DFT results

[LAK] rock-salt ZrN (space group Fm3̄m): DOS near EF (about ±0.2 eV) = 0.334 states/eV per atom, average vF = 10.21 10⁵ m/s
[DFT-LDA] Zn₂CdSe₃ (space group P3m1), under 4.5 GPa pressure (remark: without LO-TO splitting): highest-frequency Γ mode without LO–TO splitting = 258 cm⁻¹
[MACE-MPA-0 (machine-learned potential)] ordered Cd₀.₂₅Zn₀.₇₅O (space group P4̄m2), uniaxially strained by -0.5% along [001]: volume = 13.4 Å3/atom
[PBEsol+DMFT] NiMg₂Si (space group P6₃/mmc): computed band gap Eg = 0.00 eV
[r²SCAN] post-perovskite SnCaO₃, uniaxially strained by -1% along [100]: maximum distance from Sn to its first-shell neighbors = 2.098 Å, avg. transverse strain εT = 0.162 %
[HSE] AlScMgO₄ (space group Imma): volume = 10.7 Å3/atom
[GGA-PBEsol] Sc2ZrGa (space group Pmmm): lowest optical phonon frequency at Γ (imaginary shown as negative) = 123.1 cm⁻¹
[HSEsol] Ir2PtNi (space group I-4m2): lowest optical phonon frequency at Γ (imaginary shown as negative) = 147.8 cm⁻¹
[mBEEF] ZnAl₅ (space group P6̄m2): DOS near EF (about ±0.2 eV) = 0.356 states/eV per atom
[r²SCAN] fluorite-type SrCl₂ (space group Fm3̄m): computed band gap Eg = 5.94 eV; vs expt.: band gap = 7.5 eV
[GGA-PBEsol] In₂ZnO₂Se₂ (space group C2): DOS near EF (about ±0.2 eV) = 0.071 states/eV per atom, Voigt–Reuss–Hill shear modulus = 15.94 GPa, E_Hill = 43.02 GPa, νH = 0.349, longitudinal wave speed cL in a polycrystal = 3.555 km s⁻¹, transverse elastic wave velocity in the polycrystal = 1.712 km s⁻¹
[r²SCAN] Tl₃Ag₃TeSe₅ (space group Cm): DOS near EF (about ±0.4 eV) = 0.520 states/eV per atom, maximum zone-centre phonon frequency ω_max of the modelled cell = 142.2 cm⁻¹, ΔH_mix relative to AgTlSe₂ (R3̄m) and AgTlTe₂ (R3̄m) = 4.007 meV per atom
[r2SCAN-L] YAg2Zn2 (space group I4/mmm), -2.4% biaxial strain in the (110) plane: DOS near EF (about ±0.2 eV) = 0.534 states/eV per atom
[rMS-RPBEl] Hg₂Sr₂PAs (space group P6̄m2): volume = 27.5 Å3/atom
[GGA-PBEsol] TiTaAlN (space group P-6m2): electron-phonon resistivity at 300 K = 22.7 uOhm cm
[HSE12] CdTlCl (space group P4/nmm): computed band gap Eg = 0.00 eV